adsorbed SiH2I on the Ni-terminated (100) surface of δ-Ni2Si (axis convention b < a < c) by rev-vdW-DF2 (remark: a pose with a barely broken bond is lower; some starts fell apart, so it may be short-lived) => shortest interfacial Si–Ni bond, adsorbate Si to surface Ni 2.23 angstrom, shortest interfacial H–Ni bond, adsorbate H to surface Ni 1.61 angstrom, shortest interfacial I–Ni bond, adsorbate I to surface Ni 2.54 angstrom, r_max(Si–H), adsorbate-internal bonds 1.68 angstrom, Si-I bond length of the adsorbed species 2.73 angstrom
gaseous SiCl2(NH2), name: amidodichlorosilicon by binary-encounter-Bethe (BEB) theory on Hartree-Fock orbitals with an ωB97M-V threshold (remark: not checked against measurements) => electron-impact total ionization cross section (TICS) at 10 eV 0.242 Å², electron-impact total ionization cross section (TICS) at 12 eV 0.495 Å², electron-impact total ionization cross section (TICS) at 15 eV 1.63 Å², electron-impact total ionization cross section (TICS) at 20 eV 4.29 Å², electron-impact total ionization cross section (TICS) at 30 eV 7.98 Å², electron-impact total ionization cross section (TICS) at 50 eV 10.9 Å²
Ir(111) with 3.9 F per nm² on its terrace, etch step *IrF + *F → IrF2(g) (the Ir is an adatom, and takes F from the terrace), 1.02 nm² cell by r2SCAN+rVV10 (remark: a structure isn't fully relaxed) => ZPE correction to the activation energy -0.01 eV
Ru(0001) slab with an ordered (2×2) overlayer of O adatoms in threefold hcp positions (¼ monolayer), C atom (bonded to 3 C and Ru; one of 3 alike) of intact adsorbed (2,4-dimethylpentadienyl)(ethylcyclopentadienyl)ruthenium, 0.99 nm⁻² coverage by PBEsol ΔSCF on r2SCAN+rVV10 geometries (remark: its lab check passed, but had no case like this) => C 1s BE (vs. E_F, one-point calibration to experiment) 285.37 eV
an extra Ti atom in amorphous Cu50Ta50, relaxed from the largest voids, mean over sites by RPBE on r2SCAN geometries (remark: not checked against measurements; a learned potential made the glass; some hops end in hardly any well) => solution energy at the transition state of the lowest-barrier hop (bulk Ti reference) 1.69 eV
O atom adsorbed on Rh(211) at an O precoverage of 15.0 nm⁻², 1.07 nm² surface supercell by optB88-vdW//rev-vdW-DF2 (remark: the same calculation in rev-vdW-DF2 missed its lab check on clean surfaces; the search may have missed a lower arrangement of the layer) => formation energy with H2O(g) and H2(g) as reference states 1.97 eV, ΔE_ads relative to the clean surface (positive = weaker adsorption) 1.93 eV
NO(ads) on clean Pt(111), not dissociated, surface concentration 0.94E14 cm-2 by vdW-DF2 => closest bonding distance of adsorbate N to surface Pt 2.14 angstrom
4H-SiC (P63mc) doped with aluminum to 1.0×10²¹ cm⁻³ (2.08% of the silicon sites), neutral dopant in a periodic supercell, hexagonal site with 4 C neighbors, undoped r2SCAN lattice parameters, 3m site symmetry, without SOC by HSE06 on r2SCAN geometries (remark: not checked against measurements; another form is close in energy, and other methods may prefer it) => penetration of the Fermi level into the valence band of the impurity-free host with as many holes in a uniform negative background 0.183 eV
the gas-phase reaction MgCp(NEtMe) → MgCp + NEtMe by ωB97M(2)//PBE0-D3(BJ) (remark: not checked against measurements) => BDE at 298 K 282.0 kJ mol⁻¹
cubic diamond (carbon), zinc at an interstitial site, neutral charge state by DFT (r2SCAN) => smallest eigenvalue of the on-site force-constant matrix of Zn 33.3 eV/Å², intermediate principal value of the onsite force-constant tensor Φ_ii of the zinc atom 34.4 eV/Å², largest eigenvalue of the on-site force-constant matrix of Zn 54.9 eV/Å²
interstitial boron at the Σ = 11 (113)[1-10] symmetrical tilt grain boundary in fluorite-type NiSi2, solute coverage of one atom per 0.72 nm² by DFT (PBEsol) (remark: not checked against measurements) => Rice-Wang change in work of separation per solute atom, solute at its most stable site on either fracture surface (negative if embrittling) 0.04 eV
amorphous SiO2 after drying, with 1.4 free OH/nm² and exposed, strained Si centers, surface Si atom (bonded to 4 O and H; 1.5 Å below the adsorbate-free surface's top heavy atom) beside intact adsorbed SiHMe3, 0.69 nm⁻² coverage by HSE06 ΔSCF on r2SCAN+rVV10 geometries (remark: its lab check passed, but had no case like this; one small patch, and a learned potential made the glass; the surface is metastable, as it has a lower form; at best metastable, as a reacted form is lower) => Si 2p3/2 XPS peak position on a binding-energy scale zeroed at the adsorbate-free surface's vacuum level and calibrated with one measured line 109.40 eV, Si 2p3/2 binding energy shift relative to the substrate peak 0.55 eV
a-InZnO (In:Zn = 1:2), In atom (bonded to 5 O; to 6 O without the defect; 2.88 Å from the defect) at an O vacancy holding one H (charge +1; as H on metal; the missing O was bonded to 4 In; nearest metals In at 1.9 Å, In at 2.2 Å, In at 2.5 Å, Zn at 2.9 Å and In at 2.9 Å) by LAK on r2SCAN geometries (remark: such values missed their lab check, which had only other elements; a learned potential made the glass) => ¹¹⁵In nuclear quadrupole coupling constant (C_Q) 227 MHz
monoclinic InGaZnO4 (IGZO) in P2/m, nitrogen substitutional on oxygen neighboring an oxygen vacancy defect, ordered-cation model, one O site coordinated by 2 Ga and 2 Zn at 2.03 Å on average, another O site by 3 In and 1 Zn at 2.12 Å on average, total magnetization 0 μB (q = +3) and 1 μB (q = +2) by DFT (r2SCAN) (remark: one charge is never the lowest (negative U); the pair isn't bound at some charges; an unsure charge correction; one charge would lose its carrier to a band; this method missed its lab check) => ε(2+/3+) − E_v -0.47 eV, E_c − ε(2+/3+) 2.26 eV
bismuth adatom on nickel (111) by transition-state theory on r2SCAN+rVV10 with RPBE's prefactor (remark: this method missed its lab check on barriers; only a scale, as the barrier is under 3 kT) => Γ_hop per path in the easiest direction at 25 °C 5.3e+10 s⁻¹, Γ_hop per path in the easiest direction at 100 °C 9.7e+10 s⁻¹, Γ_hop per path in the easiest direction at 250 °C 1.9e+11 s⁻¹, Γ_hop per path in the easiest direction at 400 °C 2.8e+11 s⁻¹
otherwise clean Si0.5Ge0.5(001)-2×1, strained to the lattice of Si (−2.0%), reaction SiHCl2* → SiCl2* + H* (decomposition of an adsorbed fragment; the group's H moves to a surface Si atom that is three or more bonds from its site, and its Si atom bonds to a surface Ge atom that is two bonds from its site) at the two atoms of one dimer (Si-SiHCl2 and Si-H), 2.36 nm² cell by transition-state theory on r2SCAN+rVV10 (remark: this method missed its lab check on barriers; a lower path may exist; one random arrangement of the alloy; the reference surface relaxed to a lower form) => decadic logarithm of the kinetic constant for passing over the barrier, k in s⁻¹, at 400 °C -0.4, decadic logarithm of the kinetic constant for passing over the barrier, k in s⁻¹, at 600 °C 2.6, decadic logarithm of the kinetic constant for passing over the barrier, k in s⁻¹, at 800 °C 4.5, decadic logarithm of the kinetic constant for passing over the barrier, k in s⁻¹, at 1000 °C 5.8
Si in Fd-3m, in shear on (001) along [110], other stresses relaxed by DFT (r2SCAN) => elastic strain energy per atom at a shear strain of 1.4% 1.0 meV atom⁻¹, elastic strain energy per atom at a shear strain of 3.5% 6.3 meV atom⁻¹, elastic strain energy per atom at a shear strain of 7% 25.3 meV atom⁻¹, elastic strain energy per atom at a shear strain of 10.5% 56.6 meV atom⁻¹, elastic strain energy per atom at a shear strain of 14% 99.4 meV atom⁻¹, elastic strain energy per atom at a shear strain of 17.5% 152.6 meV atom⁻¹
cubic BN (boron nitride) in F-43m, sodium substitutional on boron, q = +1, 3 unpaired spins, without phonon-carrier scattering by PBEsol (partly with r2SCAN force constants) + T-matrix and Boltzmann transport (remark: the same calculation in r2SCAN missed its lab check on dopants that give free carriers; the defect's scattering is probably a little low; leaves out scattering by the defect's spin or reorientation; from a small supercell, whose images affect the defect strongly) => κ_lat(300 K) at a defect concentration of 1×10¹⁷ cm⁻³ 864 W/m·K, lattice thermal conductivity κ_L (300 K, 1e18 defects/cm³) 830 W/m·K, lattice thermal conductivity κ_l (300 K, 1e19 defects/cm³) 673 W/m·K, 300 K lattice thermal conductivity at a defect density of 1E20 cm-3 336 W/m·K, phonon heat conductivity for 1 × 10²¹ defects per cubic centimeter at 300 K 98.2 W/m·K
zincblende gallium phosphide, interstitial aluminum (Al_i) diffusion, path: the lowest for long-range travel, charge +3 by hybrid DFT (HSE06) (remark: not checked against measurements) => migration energy 1.22 eV, migration volume ΔV_m = ∂E_m/∂P 0.0 Å^3, ∂E_m/∂ε_biax in the (001) plane, tensile strain positive 0 meV/%, lower limit over orientations of the slope of hopping barrier versus tensile strain, uniaxial loading along [110] -8 meV/%, maximum strain derivative of the migration barrier over orientations, uniaxial stress along [110] (tensile strain positive) 8 meV/%
bare monoclinic HfO2(001), ordered monolayer of the thiol C4H10S (R-SH → RS* + H*, R = butyl, H* on a surface anion) by BEEF-vdW on rev-vdW-DF2 geometries (remark: not checked against measurements; a small difference, which magnifies errors) => ΔE_rxn per additional molecule for a coverage change from 2.53 to 3.79 nm⁻² (exothermic if negative) -0.8 eV
bare wurtzite ZnO(10-10), surface Zn atom (bonded to 3 O, and to N of the adsorbate; 0.2 Å above the adsorbate-free surface's top heavy atom) beside the adsorbed product of the step SiMe3(NMe2) → SiMe3* + NMe2*, coverage 0.75 per nm² by r2SCAN+rVV10 (remark: the product may have lower forms) => min. Zn-O bond distance 1.97 angstrom, largest bonded Zn–O distance 2.17 angstrom, Zn–N(ads) bond length 2.07 angstrom
non-crystalline In–Ga–Zn oxide with [In]:[Ga]:[Zn] = 2:1:3, In atom (neighbours O at 2.04, 2.11, 2.12, 2.15 and 2.26 Å; nearest metal Ga at 2.93 Å; 4.78 Å from the defect) at an O vacancy (charge +1; the missing O was bonded to 2 In and 1 Zn; nearest metals In at 2.1 Å, In at 2.3 Å, Zn at 2.3 Å, In at 3.0 Å and In at 3.2 Å) by LAK on r2SCAN geometries (remark: not checked against measurements; a learned potential made the glass; the isotropic part lacks core polarization; this form is never the stable one in HSE06) => isotropic hyperfine interaction with the indium-115 nucleus 117 MHz, ¹¹⁵In hyperfine interaction along the principal axis of weakest coupling 114 MHz, principal value of A(¹¹⁵In) with the second-largest magnitude 114 MHz, ¹¹⁵In hyperfine coupling tensor principal component (largest in magnitude) 124 MHz
Sn4/Cu(111), no reaction with the surface by RPBE (remark: the same calculation in r2SCAN+rVV10 missed its lab check; a larger cell may hold a lower, longer shape) => energy of the heaped or upright form less the flat-lying form 0.79 eV
reaction Rh(Me-amd)(CO)2* → Rh(Me-amd)(CO)* + CO* on Si-terminated MnP-type RhSi(011) (axes b < a < c), Me-amd: N,N'-dimethylacetamidinate by RPBE//rev-vdW-DF2 (remark: the saddle has no imaginary mode on a rigid slab) => activation energy from the adsorbed reactant 0.78 eV, TS energy vs. gas-phase reactant -0.84 eV
rocksalt magnesium oxide, hydrogen at an interstitial site neighboring hydrogen at an interstitial site, charge -1, spin 1/2, about D2h symmetry, nucleus: Mg with 2 H at 1.76 Å and 4 O at 2.03 to 2.14 Å, 1.76 Å from the atom with the most spin, mean of 2 alike by hybrid DFT (HSE06) (remark: this charge is never the stable one; the isotropic part lacks core polarization) => A_iso(²⁵Mg) 6.98 MHz, b(²⁵Mg) = (A∥ − a)/2 -0.57 MHz
clean Mo(110) surface, MoCl5 adsorbed on a full inhibitor layer of trimethylamine (bound by NMe3 → C3H8N* + ½ H2; 3.3 per nm²), less one molecule per cell,, 1.54 nm² surface unit cell by transition-state theory on optB88-vdW//r2SCAN+rVV10 (remark: not checked against measurements; with estimated vibrations) => Arrhenius activation energy E_a,des for desorption of the intact molecule, T = 400 °C 5.22 eV, base-10 logarithm of the rate constant for desorption of the intact molecule in s⁻¹ at 250 °C -32.2, base-10 logarithm of the rate constant for desorption of the intact molecule in s⁻¹ at 400 °C -21.0, base-10 logarithm of the rate constant for desorption of the intact molecule in s⁻¹ at 550 °C -13.9
4H-silicon carbide in P6_3mc, oxygen substitutional on carbon neighboring a silicon vacancy defect, 4H polytype, charge -1, spin 1/2, on the hexagonal site of C and the quasi-cubic site of Si, about C1 symmetry, nucleus: O with 3 Si at 1.83 Å, part of the defect, 3.52 Å from the atom with the most spin by DD-PBE0 on HSE06 geometries => ¹⁷O isotropic hyperfine coupling constant -0.27 MHz, ¹⁷O dipolar hyperfine coupling T (A∥ = a_iso + 2T) -0.50 MHz, ¹⁷O quadrupole coupling constant 6.93 MHz, local spin population from Voronoi analysis 0.003 electrons
alpha-Al2O3 in R-3c, Ge on Al's site, charge -2, spin 1/2, about C3 symmetry, nucleus: Al with 6 O at 1.86 to 1.97 Å, 3.21 Å from the atom with the most spin by PBEsol on HSE06 geometries (remark: this charge is never the stable one) => e²qQ/h of ²⁷Al 2.54 MHz, local spin population from Voronoi analysis 0.001 electrons
pristine TiN(100), reaction [C4H9S]* + Ru(tmm)(CO)3 → [C4H9S]Ru(tmm)(CO)2* + CO (Ru(tmm)(CO)3 = tricarbonyl(trimethylenemethane)ruthenium) at a full inhibitor layer of butanethiol (bound by BuSH → C4H9S* + ½ H2; 5.6 per nm²), less one molecule per cell,, supercell area 1.78 nm², p_gas = 10 Pa by transition-state theory on r2SCAN+rVV10 (remark: not checked against measurements; from a constrained structure, not a true saddle; the final products' energy is unknown; the reference layer relaxed to a lower form; with estimated vibrations) => log10 of the net turnover frequency in s⁻¹ at 150 °C, neglecting competing reactions -35.5, log10 of the net turnover frequency in s⁻¹ at 250 °C, neglecting competing reactions -29.2, log10 of the net turnover frequency in s⁻¹ at 350 °C, neglecting competing reactions -24.9
non-crystalline In–Ga–Zn oxide with [In]:[Ga]:[Zn] = 10:1:1, In atom (bonded to 5 O and 1 H; to 6 O without the defect; 2.13 Å from the defect) at an O vacancy holding two H (charge 0; as two H on metals; the missing O was bonded to 4 In; nearest metals In at 2.1 Å, In at 2.2 Å, In at 2.3 Å, In at 2.3 Å and In at 3.4 Å) by HSE06 on r2SCAN geometries (remark: such values missed their lab check, which had only other elements; a learned potential made the glass; the sign means little, as η is near 1) => ¹¹⁵In nuclear quadrupole coupling constant (C_Q) 223 MHz
the gas-phase oxidative addition Co(CO)3 + Si2H6 → Co(SiH3)2(CO)3 by transition-state theory with Eckart tunneling on ωB97M-V//ωB97X-D3(BJ) (remark: this method missed its lab check on rates; overstated, as the saddle lies below the reactants; may be far slower at low pressure) => log10(k_∞/cm³ molecule⁻¹ s⁻¹) at 100 °C -11.6, log10(k_∞/cm³ molecule⁻¹ s⁻¹) at 200 °C -12.2, log10(k_∞/cm³ molecule⁻¹ s⁻¹) at 300 °C -12.5, log10(k_∞/cm³ molecule⁻¹ s⁻¹) at 400 °C -12.7
gas-phase dissociative ionization e⁻ + ZnMeBr → ZnMe + Br⁺ + 2 e⁻ by PBE0-D3(BJ)//ωB97X-D3(BJ) (remark: not checked against measurements) => thermodynamic threshold (T = 0 K) 15.84 eV